| formula | system | theory | remark | ETS relative to the separated reactants [eV] |
|---|---|---|---|---|
| native oxide of Co metal (wurtzite CoO(0001) model, 5.7 bridging OH groups per nm²) | reaction HfCl4 → HfCl3* + Cl*, lateral cell area: 1.40 nm² | HSE06-D3(BJ)//r2SCAN+rVV10 | r2SCAN+rVV10 missed its lab check on barriers | -2.97 |